Calculated properties

* TaTi2SiC4 in P3m1, -1.6% uniaxial strain along [0001]: OFR2 density of states within about 0.2 eV of the Fermi level 0.264 states/eV per atom, energy relative to the unstrained cell 2.202 meV/atom, uniaxial stress, positive in tension -3.204 GPa
* Rh2InSn3 in Fmm2: BEEF-vdW formation energy -0.36 eV/atom